Formula  Symmetry  System  Method  Remark  589 nm refractive index with excitonic contributions included  experiment
Ba2LaTaO6  R-3  -1.5% biaxial strain in the (11-20) plane  HSE06+BSE  doubtful  2.192  -
Zn$_{2}$HfSiO$_{6}$  R3  -  HSE06+BSE  -  2.018  -
alpha-Si3N4  P31c  +5.4% shear strain between [0001] and [11-20]  HSE06+BSE  -  2.100  unstrained Si3N4 (α, P31c): refractive index = 2.1 (single crystal)
SeOH$_{2}$  Pca2$_{1}$  4.5 GPa  HSE06+BSE  -  2.464  -
Sr2BiNbO6  C2/m  -  HSE06+BSE  -  2.582  -
orthorhombic-I HfO$_{2}$  Pbca  -  HSE06+BSE  -  2.226  HfO2 (phase not stated): refractive index = 1.95 (infrared)
Cd$_{2}$Al$_{2}$SiGeO$_{8}$F$_{2}$  C2  uniaxial strain ∥ [010]: -1.6%  HSE06+BSE  -  1.857  -
zinc-blende BeTe  -  strained +6.75% in shear between [110] and [001]  HSE06+BSE  -  3.023  unstrained BeTe (F-43m): refractive index = 2.65 (at 589 nm)
cubic GaN  -  -  HSE06+BSE  -  2.555  refractive index = 2.3 (zincblende, at 1550 nm)
calcium ferrite-type CaAl$_{2}$O$_{4}$  Pnma  -  HSE06+BSE  -  1.886  CaAl2O4 (P21/c): refractive index = 1.643 (at 589 nm, single value)
MgLa$_{2}$SiO$_{6}$  R$\bar{3}$  (0001) plane strained biaxially by -3.6%, remaining dimensions unchanged  HSE06+BSE  -  2.157  -
β-TaNO  -  15 GPa  HSE06+BSE  -  2.939  -